First-principles data

HSE06@PBE gives CdZnSnO4 (cadmium zinc tin oxide) in Pmma (uniaxial strain ∥ [001]: -1%) a calculated band gap Eg of 2.13 eV. WC predicts that BeCdHg4Zn2Te8 in Cm (pressurized to 4 GPa) (remark: doubtful: the gap is so narrow that the bands may be crossed or inverted) has a calculated min. direct gap of 0.089 eV. HSE06 predicts that Be3Cd3SeTe5 in P3m1 has a calculated band gap Eg of 1.56 eV. SCAN gives the Ag-Cu compound AgCu3 in C2/m an electronic DOS in a window of about ±0.2 eV centered on the Fermi energy of 0.282 states/eV per atom and an average vF of 10.62 10⁵ m/s.